Calculated properties

Formula, Symmetry, Case, Theory, Result
titanium oxide (Ti4O5), I4/m, (001) in-plane biaxial strain of +1%, r²SCAN, N(E) within ~0.2 eV of E_F 0.463 states/eV per atom; E_strain 2.944 meV per atom; average in-plane stress (σ_xx + σ_yy)/2 (tensile > 0) 4.518 GPa
CdSiN2, R-3m, in the CdCN2 lattice, LDA, N(E) within ~0.2 eV of E_F 0.170 states/eV per atom; average Fermi velocity 2.978 10⁵ m/s
lanthanum yttrium bismuth antimonide (La2YBiSb), Pmc2_1, -, PBEsol, N(E) within ~0.2 eV of E_F 1.101 states/eV per atom
Mn2SSe2, R-3m, -, rev-vdW-DF2, N(E) within ~0.2 eV of E_F 0.611 states/eV per atom; spin polarization near the Fermi level 5.97 %; largest atomic spin magnetic moment 3.463 μ_B